DFT results

methylated amorphous SiO2 with 2.8 × 10¹⁴ Si-CH3/cm² and 1.4 × 10¹⁴ OH/cm² (SiOCH model), TaCl5 adsorbed on a full inhibitor layer of (dimethylamino)trimethylsilane (bound by SiMe3(NMe2) + H* → SiC3H9* + C2H7N; 0.7 per nm²), at a gas pressure of 10 Pa, in a 1.45 nm² simulation cell / transition-state theory on rev-vdW-DF2//r²SCAN+rVV10 (remark: not checked against measurements; one patch of a glass that a learned potential made; the slab may have a lower form; with estimated vibrations) / base-10 logarithm of the equilibrium fractional coverage of the intact adsorbate at 400 °C, without reactions: -10.4
bare (110) face of tungsten, bis(cyclopentadienyl)dimethylhafnium adsorbed on a full inhibitor layer of bis(dimethylamino)dimethylsilane (bound by SiMe2(NMe2)2 → SiC4H12N* + C2H6N*; 1.3 per nm²), at a gas pressure of 10 Pa, in a 1.48 nm² simulation cell / transition-state theory on rev-vdW-DF2//r²SCAN+rVV10 (remark: not checked against measurements; with estimated vibrations) / base-10 logarithm of the equilibrium fractional coverage of the intact adsorbate at 250 °C, without reactions: -8.7
NH2/NH-terminated amorphous Si3N4 (4.3 NH2/nm², 4.3 NH/nm²), MoO2Cl2 adsorbed on a full inhibitor layer of 2,2,6,6-tetramethyl-3,5-heptanedione (enol) (bound by Hthd + NH2* → C11H19O2* + NH3; 1.7 per nm²), less one molecule per cell,, at a gas pressure of 10 Pa, in a 1.16 nm² simulation cell / transition-state theory on optB88-vdW//r²SCAN+rVV10 (remark: not checked against measurements; one patch of a glass that a learned potential made; the reference layer relaxed to a lower form; the slab has a lower form; with estimated vibrations) / base-10 logarithm of the equilibrium fractional coverage of the intact adsorbate at 400 °C, without reactions: -4.2